perovskite thallium manganese fluoride by DFT (PBE) (remark: not the ground state) → mean atomic volume 15.9 A^3/atom
CaCu5-type LaCo5 in P6/mmm, -1% biaxial strain in the (0001) plane by DFT (PBE) → net magnetic moment μ 1.14 Bohr magnetons per atom; vs expt.: unstrained LaCo5 (P6/mmm): saturation moment per atom = 1.22 μB
Sb$_2$S$_3$ (antimony trisulfide), two-dimensional crystal by DFT (PBEsol) → conduction band minimum below the vacuum level 5.18 eV
GeTi$_3$O$_8$ in P312, -1.5% uniaxial deformation along [0001] by DFT (PBEsol) → electron effective mass m* 1.49 mₑ
ZnCo in P6/mmm, ferromagnetic by WC → DOS near E$_F$ (about ±0.4 eV) 0.793 states/eV per atom, spin polarization near the Fermi level -46.09 %, highest spin magnetic moment among all atomic sites 1.365 μB
MoVS4 in P-6m2, -2.4% biaxial strain in the (0001) plane by r2SCAN meta-GGA → net magnetic moment μ 0.16 Bohr magnetons per atom
GaBi$_2$ScO$_6$ in R3, -0.5% uniaxial deformation along [0001] by MACE-MPA-0 (machine-learned potential) → mean atomic volume 13.4 A^3/atom
TiZr$_2$N$_3$ in P2$_1$/m by r2SCAN+rVV10 → DOS near E$_F$ (about ±0.4 eV) 0.352 states/eV per atom
SnGeSeTe in R3m by rVV10 (remark: without LO-TO splitting) → highest optical phonon frequency at Γ 163 1/cm
CuLiCl$_2$ in R$\bar{3}$m, at p = 9 GPa by revPBE+D3 → mean atomic volume 14.5 A^3/atom
alumotantite (aluminum tantalate), +0.5% isotropic strain within the (001) plane by DFT-LDA → harmonic mean of the directional hole effective masses 1.418 mₑ
alpha-tungsten carbide, shear strain of +3.6% between the [1$\bar{1}$00] and [11$\bar{2}$0] directions by r2SCAN meta-GGA → average nearest-neighbor distance ⟨d$_{NN}$⟩ 2.187 angstrom, minimum first-shell distance around W 2.187 angstrom, d$_{max}$ from W to its first coordination shell 2.213 angstrom